DFT results

[r²SCAN] Co at the coherent Rh(111)/Ru(0001) interface, ground-state site, 1 solute atom / 0.75 nm², 1:1 surface-cell match, in-plane rotation 0°, strain in Ru -0.6% and -0.6% (remark: an idealized interface, with no sites tried inside the Ru): shortest Co-Rh distance from the solute = 2.66 Å, Bader charge of the Co solute = 0.48 e, Hirshfeld magnetic moment of the Co solute = 2.11 μB, Voronoi volume of the Co solute = 13.5 Å³